First-principles data

compound  space group  system  theory  remark  result
bixbyite In2O3  Ia-3, #206  chromium substituting for indium, in its lowest form at each charge  HSE06  not checked against measurements  E(+/2+) - E_VBM 0.60 eV; shift per unit pressure of the (+2/+1) defect level measured from the valence band edge, E_T − E_V -22 meV/GPa; d[E_C − ε(+2/+1)]/dP 60 meV/GPa
zircon-type ZrSiO4  -  hydrogen interstitial  HSE06  a lower state may be missing; the host's gap may be too narrow  E(-/+) - E_VBM 4.71 eV; E_CBM - E(-/+) 1.73 eV
m-ZrO2  -  cobalt substituting for zirconium, in its lowest form at each charge  r²SCAN  not checked against measurements  E(2-/-) - E_VBM 1.74 eV; shift per unit pressure of the (-1/-2) defect level measured from the valence band edge, E_T − E_V 25 meV/GPa; d[E_C − ε(-1/-2)]/dP -25 meV/GPa
interstitial hydrogen within the layer of free-standing single-layer 2H-MoS2  -  -  dielectric-dependent range-separated hybrid r2SCAN  the same atoms are lower as another defect; such values missed their lab check  E(0/+) - E_VBM 1.78 eV; donor ionization energy (0/+) 0.98 eV; defect level ε(+1/0) with respect to the vacuum level -4.88 eV
HfZrO4  P21  Cr on Hf's site, an ordered alloy  G₀W₀@r2SCAN + r2SCAN relaxation energies  less sure for a partly filled d or f shell; the host's gap may be too narrow; not converged with the cell's size; not checked against measurements  E(+/2+) - E_VBM 0.87 eV
hexagonal La2O3  P-3m1, #164  silicon substituting for lanthanum, in its lowest form at each charge  DD-r2SCAN  not checked against measurements  E(-/+) - E_VBM 5.27 eV; shift per unit pressure of the (+1/-1) defect level measured from the valence band edge, E_T − E_V 20 meV/GPa; d[E_C − ε(+1/-1)]/dP -17 meV/GPa
4H-SiC  P6_3mc, #186  boron-vacancy pair (B_C–Vac_C), in its lowest form at each charge  DD-r2SCAN  not checked against measurements  E(0/+) - E_VBM 2.07 eV; shift per unit pressure of the (+1/0) defect level measured from the valence band edge, E_T − E_V -5 meV/GPa; d[E_C − ε(+1/0)]/dP 8 meV/GPa
alpha-Al2O3  -  iridium substituting for aluminum, net spin 0 μB at charge 0 and 1 μB at charge -1  r²SCAN  this method missed its lab check  acceptor ionization energy (-/0) 5.59 eV; E_CBM - E(-/0) 1.56 eV